When SiH2Br2_ads on molybdenum (321) is calculated with detailed balance with unit sticking on rev-vdW-DF2 (remark: this method missed its lab check on binding energies; some starts fell apart, so it may be short-lived), the log10 of the desorption rate constant in s⁻¹ (200 °C) is 5.9, the log10 of the desorption rate constant in s⁻¹ (300 °C) is 7.6 and the log10 of the desorption rate constant in s⁻¹ (400 °C) is 8.8.

When SiCl2I2 adsorbed on Si-terminated hexagonal MoSi2(10-11) is calculated with detailed balance with unit sticking on optB88-vdW//rev-vdW-DF2 (remark: the same calculation in rev-vdW-DF2 missed its lab check on binding energies), the log10 of the desorption rate constant in s⁻¹ (200 °C) is 9.8, the log10 of the desorption rate constant in s⁻¹ (300 °C) is 11.0 and the log10 of the desorption rate constant in s⁻¹ (400 °C) is 11.8.

When dmbd adsorbed on Ru(10-11) (dmbd: 2,3-dimethylbutadiene) is calculated with detailed balance with unit sticking on rev-vdW-DF2 (remark: this method missed its lab check on binding energies), the log10 of the desorption rate constant in s⁻¹ (200 °C) is -10.8, the log10 of the desorption rate constant in s⁻¹ (300 °C) is -5.7 and the log10 of the desorption rate constant in s⁻¹ (400 °C) is -2.1.